Computed values

Compound, Symmetry, Case, Functional, Result
V2Cr2GaSe8, Imm2, -, HSE, DOS within ~0.4 eV of E_F 0.097 states/eV per atom; spin polarization near E_F 98.39 %; largest local spin magnetic moment μ_spin 3.116 Bohr magnetons
Pd4AgZn5, P4/mmm, "point defect Pt_Ag, substituted fraction x = 1/4", MS1, DOS within ~0.4 eV of E_F 0.246 states/eV per atom
Y6RhZn, C2/m, "point defect Ga_Zn, substituted fraction x = 1/4", HSE, DOS within ~0.4 eV of E_F 0.909 states/eV per atom
YCo2Ga2, Cmme, "point defect Ti_Y, substituted fraction x = 1/6", GGA-PBEsol, DOS within ~0.4 eV of E_F 0.750 states/eV per atom
Zr3RuFe2, P4/mmm, -, HISS, DOS within ~0.4 eV of E_F 0.336 states/eV per atom; spin polarization near E_F 2.35 %; largest local spin magnetic moment μ_spin 1.724 Bohr magnetons
Co2ZnSi, Cmmm, -, r²SCAN, "DOS within ~0.4 eV of E_F 0.479 states/eV per atom; G_VRH 89.93 GPa; isotropic Young's modulus in the Voigt–Reuss–Hill (VRH) scheme 235.7 GPa; Poisson's ratio (Voigt–Reuss–Hill average) 0.310; longitudinal sound velocity v_l (polycrystalline) 6.348 km/s; speed of sound (shear waves, polycrystal) 3.329 km/s"
Co2Ru4Ni6Cu3, C2/m, -, GGA-PBEsol, DOS within ~0.4 eV of E_F 1.202 states/eV per atom; spin polarization near E_F -12.74 %; largest local spin magnetic moment μ_spin 0.962 Bohr magnetons; Co2Ni2Cu–Ru2Ni2Cu mixing energy (P-3m1 endmembers as reference) 11.38 meV atom⁻¹
CaLa2Zn3, P4/mmm, "neutral Zn-on-La antisite, 24-atom cell", HISS, DOS within ~0.4 eV of E_F 0.613 states/eV per atom